{"formula": "BiRuO3", "sg": "R3c", "case": "+0.75% uniaxial strain along [0001]", "xc": "SevenNet-l3i5 (machine-learned potential)", "atomic volume [Å^3/atom]": 13}
{"formula": "IrRh2Sn", "sg": "I4/mmm, tetragonal", "case": "+2.4% uniaxial deformation along [001]", "xc": "r2SCAN meta-GGA", "atomic volume [Å^3/atom]": 15}